PET-OMAD-S (machine-learned potential) run on rhombohedral CoPtOSe (space group R3m), (11-20)-oriented surface, 9.4 Å thick film finished: surface energy per unit area = 0.80 J/m^2
GGA-PBE run on vacancy-ordered double perovskite Rb2TeCl6 (space group Fm-3m) finished: E_form = -1.34 eV per atom; vs observed: formation enthalpy = -1237 kJ/mol (single crystal, 298 K)